DFT results

| Compound | Space group | Case | Theory | Remark | Surface formation energy [J m-2] |
|---|---|---|---|---|---|
| cubic TiRhCuSn | F$\bar{4}$3m | (110) slab, film 6.6 angstroms in thickness | r2SCAN+SOC | doubtful: it includes the strain energy of another functional's geometry | 1.48 |
| rhombohedral Mo$_3$Co$_3$Al$_2$ | R32 | (10$\bar{1}$0) slab, film 8.0 angstroms in thickness | HSE06 | doubtful: it includes the strain energy of another functional's geometry | 2.43 |
| trigonal BaTlAs | P3m1 | (11$\bar{2}$0) slab, film 6.9 angstroms in thickness | r2SCAN | - | 0.48 |
| YNi4As2 | P42/mnm | (001) surface, 7.5 Å film | LDA | doubtful: it includes the strain energy of another functional's geometry | 1.90 |
| HgGa4As4S | R3m | (11-20) surface, 8.0 Å film | PBEsol | - | 0.56 |
| cubic ScRhCuAl | F$\bar{4}$3m | (110) slab, film 10.9 angstroms in thickness | HSE06 | doubtful: it includes the strain energy of another functional's geometry | 1.44 |
| hexagonal TaRuCo | P6$_3$/mmc | (10$\bar{1}$0) slab, film 14.6 angstroms in thickness | r2SCAN | - | 2.58 |
| tetragonal TiTaWAl | P4mm | (110) slab, film 11.5 angstroms in thickness | MS-PBEl | doubtful: it includes the strain energy of another functional's geometry | 2.40 |
| hexagonal IrCo | P$\bar{6}$m2 | (11$\bar{2}$0) slab, film 5.3 angstroms in thickness | HSE06 | doubtful: it includes the strain energy of another functional's geometry | 2.25 |
| monoclinic GaTaO$_4$ (gallium orthotantalate) | C2/m | (100) slab, film 12.0 angstroms in thickness | MACE-MPA-0 (machine-learned potential) | - | 1.52 |
| Cu4Zn3Al2 | P-3m1 | (10-10) surface, 3.6 Å film | LDA | doubtful: it includes the strain energy of another functional's geometry | 1.60 |
| orthorhombic AgIn$_5$ | Cmmm | (010) slab, film 13.1 angstroms in thickness | LDA | doubtful: it includes the strain energy of another functional's geometry | 0.48 |